Simulation summary

Calculations on the (11-20) ZrTa2NbN4 surface [P-6m2] (7.5 Å thin film) with vdW-DF3-opt1 yield an electronic density of states near the Fermi level (within about 0.2 eV) of 0.640 states/eV per atom.
Calculations on the (111) fluorite-type AuGa2 surface (3.5 Å thin film) with DFT (r2SCAN) yield an electronic density of states near the Fermi level (within about 0.2 eV) of 0.355 states/eV per atom.
With OFR2, we obtain for the (100) Nb3Rh7 surface [C2/m] (20.6 Å thin film) an electronic density of states near the Fermi level (within about 0.2 eV) of 0.714 states/eV per atom.
With hybrid DFT (HSE06), we obtain for the (100) La2Zn2In surface [P4/mbm] (7.2 Å thin film) an electronic density of states near the Fermi level (within about 0.2 eV) of 0.755 states/eV per atom.
With WC, we obtain for the (10-10) AgGa3Al surface [P63mc] (10.2 Å thin film) (remark: doubtful) an electronic density of states near the Fermi level (within about 0.2 eV) of 0.346 states/eV per atom.
With DFT (PBEsol), we obtain for Ba3LaO4 [C2/m] an electronic density of states near the Fermi level (within about 0.2 eV) of 0.223 states/eV per atom, a G_VRH of 43.59 GPa, a Young's modulus E in the Hill approximation of 111.9 GPa, a Poisson's ratio from the Hill-averaged bulk and shear moduli of 0.283, a polycrystalline longitudinal sound velocity of 4.671 km s⁻¹ and an isotropic aggregate V_S of 2.569 km s⁻¹.
Calculations on the (100) surface of LaRhPdSbAs [P4/nmm] (17.9 Å film) with DFT (PBEsol) yield an electronic density of states near the Fermi level (within about 0.2 eV) of 0.537 states/eV per atom.
With hybrid DFT (HSE06), we obtain for BaZnInGa2 [Imm2] an electronic density of states near the Fermi level (within about 0.2 eV) of 0.314 states/eV per atom.
With r2SCAN+SOC, we obtain for the (100) surface of MgPd8 [I4/mmm] (8.2 Å film) an electronic density of states near the Fermi level (within about 0.2 eV) of 1.359 states/eV per atom.
Calculations on Fe5Co4Pd [P4/m] with DFT (PBEsol) yield an electronic density of states near the Fermi level (within about 0.2 eV) of 0.933 states/eV per atom, a spin polarization ratio near the Fermi energy of -68.89 %, a G_VRH of 62.95 GPa, a Young's modulus E in the Hill approximation of 171.3 GPa, a C11 of 316.4 GPa and a C12 of 120.5 GPa.
With vdW-DF-cx, we obtain for the (0001) Pt2AuAg3 surface [P-3m1] (14.1 Å thin film) (remark: doubtful) an electronic density of states near the Fermi level (within about 0.2 eV) of 0.386 states/eV per atom.
With hybrid DFT (HSE06), we obtain for the (001) Fe2CoPt3 surface [P2/m] (13.0 Å thin film) an electronic density of states near the Fermi level (within about 0.2 eV) of 0.290 states/eV per atom, a spin polarization ratio near the Fermi energy of -14.91 % and a largest single-site spin moment (m_max) of 3.602 Bohr magnetons.